{"compound": "Ra2Cu2CmNbO8", "space_group": "P4/mmm", "method": "HSE06", "calculated minimum vertical gap between the valence and conduction bands [eV]": 2.12}
{"compound": "C4H9NO2", "space_group": "C2/c", "method": "HSE06", "calculated minimum vertical gap between the valence and conduction bands [eV]": 6.81, "calculated band gap with SOC [eV]": 6.79}
{"compound": "C3H6N7NaO2", "space_group": "C2/c", "method": "HSE06", "calculated minimum vertical gap between the valence and conduction bands [eV]": 5.52, "calculated band gap with SOC [eV]": 5.52}
{"compound": "H3B3O6", "space_group": "Pnma", "method": "HSE06", "calculated minimum vertical gap between the valence and conduction bands [eV]": 8.29, "calculated band gap with SOC [eV]": 8.24}